MgV2S6 in #12
functional: LDA
remark: doubtful: it includes the strain energy of another functional's geometry
formation energy: -0.80 eV per atom

Sr2CAs2ClBr in Cm
functional: LDA
remark: doubtful
electron effective mass: 1.90 electron masses

Ti2TaAu in #40
functional: PBEsol
shear modulus (Hill average): 95.04 GPa
Young's modulus (Hill average): 242.0 GPa
Poisson's ratio (Hill average): 0.273
longitudinal speed of sound in a polycrystal: 5.042 km/s
transverse speed of sound in a polycrystal: 2.818 km/s
elastic Debye temperature: 367.4 K

WPt4Al3 in #123
functional: EAM (force field)
remark: doubtful: it relaxed to a cell whose proportions differ from the given one's by over 8%
bulk modulus: 181 GPa

Cu3Ga3SiSe8 in #81
functional: evGW@r2SCAN
calculated band gap: 1.83 eV

MgCd5Se2Te4 in #156
functional: PBEsol
bulk modulus: 43 GPa

ordered In0.6Ga0.4P0.8As0.2 in #44
functional: SevenNet-0 (machine-learned potential)
lowest optical phonon at the zone centre (negative if imaginary): 48.54 cm⁻¹

ScCoPdIn in F-43m
functional: optB88-vdW
volume: 16.5 Å³ per atom

Li5HF4 in #166, +3% biaxial strain in (0001), no Poisson relaxation
functional: RS-DDH
calculated band gap: 8.58 eV

strontium acetylide in #12
functional: HSE06
calculated smallest direct gap: 3.994 eV

VCuGa2 in #123
functional: r2SCAN
volume: 13.3 Å³ per atom

LiYCl4 in #12, -1% [010] uniaxial strain
functional: r2SCAN+D3(BJ)-ATM
calculated smallest direct gap: 4.271 eV